{"compound": "zinc germanium arsenide (ZnGeAs2)", "space_group": "P-4m2", "system": "substitutional Al on the Ge site, 1 out of 8", "method": "r2SCAN", "a [angstrom]": 3.972, "length of lattice vector c [angstrom]": 5.699, "average bond length at the dopant site (4 nearest neighbors) [angstrom]": 2.466, "volume change per atom [%]": -0.191}
{"compound": "Mg4La2PdAu", "space_group": "Amm2", "system": "neutral La antisite on the Mg site (next to 1 Au, 5 La, 4 Mg and 2 Pd), 32-atom cell, chemical potentials of the pure elements", "method": "PBEsol", "defect formation enthalpy ΔHf [eV]": 0.78}